derived from Berry phases for the Born charges (r2SCAN) run on VTa₂O₆ [P4₂/mnm] finished: maximum principal value of the tantalum Born effective charge tensor = 9.28 e